## SnGeSe4 [P-3m1, #164]
rev-vdW-DF2 results
E_form: -0.2 eV/atom